## InNaO in P4/mmm
SevenNet-l3i5 (machine-learned potential) results
bulk modulus: 37 GPa

## MnIn₂TiO₆ in P6̄m2
LDA results
volume: 11.4 Å³/atom

## CoNiSi₄ in C2/m, -4.5% (010) biaxial strain, out-of-plane dimension fixed
GFN1-xTB (tight binding) results
energy relative to the unstrained cell: 58.06 meV/atom
mean in-plane stress, positive in tension: -16.87 GPa

## GePdO₂ in P4/mmm
GGA-PBEsol results
elastic constant C13: 75.55 GPa
elastic constant C33: 137.9 GPa
elastic constant C44: 3.43 GPa
Poisson's ratio (Hill average): 0.405

## CoPtAsI in P3m1
GGA-PBEsol results
volume: 18.4 Å³/atom

## 15R-ZnS in R3m, under an applied pressure of 6 GPa
GGA-PBEsol results
lowest optical phonon at the zone centre (negative if imaginary): 45.07 cm⁻¹
mean electronic relative permittivity: 6.075
long-wavelength refractive index (mean over directions): 2.465
birefringence (extraordinary less ordinary index): 0.014
measured: ZnS (phase not stated) at ambient pressure: electronic permittivity = 5.07 (square of refractive index, labelled sodium D line), refractive index = 2.36 (optical region); ZnS (wurtzite, P63mc) at ambient pressure: size of the birefringence = 0.02

## ZrMoSi4 in P2, +1.6% biaxial strain in the (010) plane
GGA-PBEsol results
volume: 15.0 Å³/atom

## Sn₃GeO₈ in C2/m, +4.5% (010) biaxial strain, out-of-plane dimension fixed
rigid-ion Morse (force field) results
energy relative to the unstrained cell: 63.74 meV/atom
mean in-plane stress, positive in tension: 17.54 GPa

## CuSn₂ZnO₄ in P4mm
MS2 results
density of states within about 0.2 eV of the Fermi level: 0.208 states/eV per atom

## YBi₂O₄Cl in P4/mmm, +0.75% isotropic strain within the (110) plane
PBE0@PBE results
calculated smallest direct gap: 3.469 eV

## Ni₂TeCS₂ in P2₁, +0.5% isotropic strain within the (001) plane
PET-OMat-S (machine-learned potential) results
volume: 15.8 Å³/atom

## SnGe₇ in P4̄3m, lattice parameters set to SnSi₇ values
GGA-PBE results
shear modulus (Hill average): 43.18 GPa
Young's modulus (Hill average): 113.4 GPa
elastic constant C11: 142.2 GPa
elastic constant C12: 80.35 GPa
elastic constant C44: 54.00 GPa
Poisson's ratio (Hill average): 0.313

## ScPb2TaO6 in Amm2
HSE results
calculated smallest direct gap: 3.963 eV

## SnO, nanosheet
LDA results
calculated band gap: 2.96 eV

## rhombohedral perovskite LaGaO₃, +0.75% isotropic strain within the (0001) plane
MACE-MPA-0 (machine-learned potential) results
energy relative to the unstrained cell: 1.489 meV/atom
mean in-plane stress, positive in tension: 2.603 GPa

## HfTiN₂ in P6̄m2
GGA-PBEsol results
density of states within about 0.2 eV of the Fermi level: 0.273 states/eV per atom

## Ba3HfTi2O9 in Pmm2, -0.8% biaxial strain in the (001) plane
MACE-MPA-0 (machine-learned potential) results
volume: 13.8 Å³/atom

## Bi₂Sb in C2/m
GGA-PBEsol results
lattice constant a: 8.050 Å
lattice constant b: 4.459 Å
lattice constant c: 11.02 Å
density: 9.068 g/cm³
mean distance to the nearest neighbour: 3.001 Å
β of the conventional cell: 91.85 °
measured: Bi2Sb (R-3m): density = 8.886 g/cm³ (287.15 K, specific gravity of Bi-Sb alloy)

## NiZnSe2 in R-3m, -0.8% biaxial strain in the (0001) plane
PET-OMat-S (machine-learned potential) results
energy relative to the unstrained cell: 0.796 meV/atom
mean in-plane stress, positive in tension: -0.930 GPa

## h-BN, shear strain of +3.38% between the [11̄00] and [112̄0] directions
rev-vdW-DF2 results
lowest optical phonon at the zone centre (negative if imaginary): 33.31 cm⁻¹

## InAlAsSb in Pm
GGA-PBEsol results
lattice constant a: 7.488 Å
lattice constant b: 4.316 Å
lattice constant c: 7.499 Å
density: 4.920 g/cm³
mean distance to the nearest neighbour: 2.575 Å

## TiMoRe₂ in Fm3̄m
revPBE results
density of states within about 0.2 eV of the Fermi level: 0.390 states/eV per atom
mean Fermi velocity: 4.061 10⁵ m/s

## HfSiO₄ in Fmmm
r²SCAN results
density: 3.207 g/cm³
mean distance to the nearest neighbour: 1.716 Å
lattice constant a: 5.548 Å
lattice constant b: 13.48 Å
lattice constant c: 14.99 Å
mean distance from the Hf site to its 4 nearest neighbours: 1.921 Å
measured: HfSiO4 (tetragonal, I41/amd): density = 7 g/cm³ (298 K)

## InAlGa₂N₃P in Pm, -3% isotropic strain within the (001) plane
r²SCAN results
longest distance from In to its first shell of neighbours: 2.378 Å
strain normal to the (001) plane: 2.424 %